DFT results

Nb₂Pd (#129)
functional: rev-vdW-DF2
electronic density of states near the Fermi level (within about 0.2 eV): 0.848 states/eV per atom

ScPt5S (P4/mmm)
functional: DFT (LDA)
electronic density of states near the Fermi level (within about 0.2 eV): 0.406 states/eV per atom

Ti₄ZnCoN₂ (#38)
functional: DFT-r2SCAN
electronic density of states near the Fermi level (within about 0.2 eV): 0.567 states/eV per atom

Ta₂VGe₆ (#21)
functional: DFT-r2SCAN
electronic density of states near the Fermi level (within about 0.2 eV): 0.425 states/eV per atom

LaAu₂AgAl₂ (#164), at the lattice parameters of SrAu₂AgAl₂
functional: DFT-HSE06
electronic density of states near the Fermi level (within about 0.2 eV): 0.415 states/eV per atom

1T-VS₂, shear strain of +3.38% between the [112̄0] and [0001] directions
functional: optB86b-vdW
electronic density of states near the Fermi level (within about 0.2 eV): 0.622 states/eV per atom
⟨vF⟩: 2.892 10⁵ m/s
spin polarization near the Fermi level: 6.44 %
maximum local spin moment: 0.555 μB

WMoRh2 (I4/mmm)
functional: DFT-r2SCAN
electronic density of states near the Fermi level (within about 0.2 eV): 0.468 states/eV per atom
⟨vF⟩: 7.349 10⁵ m/s
Drude plasma energy ħω_p averaged over directions: 7.170 eV
ab-plane unscreened plasma frequency: 7.311 eV
intraband plasma frequency ωp (E ∥ c): 6.877 eV
direction-averaged resistivity scaling figure of merit (ρ0λ): 7.741 10⁻¹⁶ Ω m²

ScTiPt2 (Pmma)
functional: PBEsol+SOC
electronic density of states near the Fermi level (within about 0.2 eV): 0.799 states/eV per atom

Ba₂SbZnN (#123)
functional: DFT-HSE06
electronic density of states near the Fermi level (within about 0.2 eV): 0.326 states/eV per atom

Pb₂GeSi₇ (#160)
functional: DFT-PBEsol
electronic density of states near the Fermi level (within about 0.2 eV): 0.133 states/eV per atom
Hill shear modulus: 35.73 GPa
aggregate Young's modulus Y (VRH): 90.82 GPa
elastic modulus C11: 113.6 GPa
elastic modulus C12: 46.86 GPa
elastic modulus C13: 34.50 GPa

L12 VRh₃
functional: DFT-HSE06
electronic density of states near the Fermi level (within about 0.2 eV): 0.393 states/eV per atom
⟨vF⟩: 6.317 10⁵ m/s

Ti₄WPd₃ (#123)
functional: r2SCAN-L
electronic density of states near the Fermi level (within about 0.2 eV): 1.236 states/eV per atom

Y₄AuZn (#123)
functional: SCAN+rVV10
electronic density of states near the Fermi level (within about 0.2 eV): 1.301 states/eV per atom

TaPt2Ag (I4/mmm)
functional: HSEsol
electronic density of states near the Fermi level (within about 0.2 eV): 0.261 states/eV per atom
⟨vF⟩: 2.866 10⁵ m/s

Zr₆InGa (#200)
functional: WC
electronic density of states near the Fermi level (within about 0.2 eV): 1.154 states/eV per atom

SrMgAu2Sn2 (P-3m1), on the lattice of SrMgAu2Ga2
functional: HSEsol+SOC
electronic density of states near the Fermi level (within about 0.2 eV): 0.288 states/eV per atom